Simulation summary

Calculations on interstitial H near the interface of SiO2 on Ge(001) (1.0 Å into the amorphous SiO2 from interface 2, bonded to 1 O at charge +1, bonded to 1 Ge at charge -1) with HSE06 hybrid DFT (remark: one site in one model; a metastable level; its rebonding leaves an atom further out short of a bond; the H stays a proton, with its electrons on the stack's own atoms; its depth differs with its charge; this method missed its lab check; includes rebonding) yield a mass-weighted distortion ΔQ (0/-1) of 12.5 amu^½ Å. Calculations on Hf on Al's site next to a vacancy of N in wurtzite AlN in P63mc (charge +1, spin 1/2, about Cs symmetry, nucleus: N with 4 Al at 1.88 to 1.91 Å, 3.57 Å from the atom with the most spin, mean of 2 alike) with HSE06 hybrid DFT yield a site-projected net spin of p character (PAW sphere) of 0.008 electrons.